* LiRhF4 (space group P2_1/c, No. 14): r2SCAN+rVV10 volume 10.7 Å³/atom
* Li6BN3 (space group P6_3/m, No. 176): r²SCAN volume 8.1 Å³/atom
* As4OS3·H2O (space group P1, No. 1): r2SCAN+D4 volume 20.1 Å³/atom
* BaNiF6 (space group R-3m): r2SCAN+rVV10 volume 13.2 Å³/atom